Simulation summary

[r²SCAN with spin–orbit coupling] monoclinic Rb₃BAs₂ (C2/c, monoclinic), holes: thermoelectric power (TEP) at 600 K with doping of 1e+18 per cubic centimetre = 698 μV K⁻¹, thermoelectric power (TEP) at 600 K with doping of 1e+19 per cubic centimetre = 500 μV K⁻¹, thermoelectric power (TEP) at 600 K with doping of 1e+20 per cubic centimetre = 304 μV K⁻¹, thermoelectric power (TEP) at 600 K with doping of 1e+21 per cubic centimetre = 126 μV K⁻¹
[HSE06 with spin–orbit coupling] triclinic ScNH₃Cl₃ (P1̄, triclinic), electrons as charge carriers: thermoelectric power (TEP) at 600 K with doping of 1e+18 per cubic centimetre = -759 μV K⁻¹, thermoelectric power (TEP) at 600 K with doping of 1e+19 per cubic centimetre = -561 μV K⁻¹, thermoelectric power (TEP) at 600 K with doping of 1e+20 per cubic centimetre = -362 μV K⁻¹, thermoelectric power (TEP) at 600 K with doping of 1e+21 per cubic centimetre = -164 μV K⁻¹
[HSE06 with spin–orbit coupling] hexagonal Rb₂Se₂ (P6̄2m, hexagonal), holes: thermoelectric power (TEP) at 600 K with doping of 1e+18 per cubic centimetre = 735 μV K⁻¹, thermoelectric power (TEP) at 600 K with doping of 1e+19 per cubic centimetre = 537 μV K⁻¹, thermoelectric power (TEP) at 600 K with doping of 1e+20 per cubic centimetre = 342 μV K⁻¹, thermoelectric power (TEP) at 600 K with doping of 1e+21 per cubic centimetre = 164 μV K⁻¹
[r²SCAN with spin–orbit coupling] hexagonal AuCaSb (P6₃mc, hexagonal), electrons as charge carriers (remark: The undoped crystal's own electrons and holes change the coefficient by 10 μV/K or more up to 10¹⁹ per cm³ at 300 K, up to 10²⁰ at 600 K and up to 10²⁰ at 900 K, and the second set's often at heavier doping and lower temperature too. Those values, of which some even have their sign reversed, hang on the overlap, and on giving electrons and holes the same relaxation time. r2SCAN can close a real gap): thermoelectric power (TEP) at 600 K with doping of 1e+18 per cubic centimetre = -14 μV K⁻¹, thermoelectric power (TEP) at 600 K with doping of 1e+19 per cubic centimetre = -19 μV K⁻¹, thermoelectric power (TEP) at 600 K with doping of 1e+20 per cubic centimetre = -63 μV K⁻¹, thermoelectric power (TEP) at 600 K with doping of 1e+21 per cubic centimetre = -74 μV K⁻¹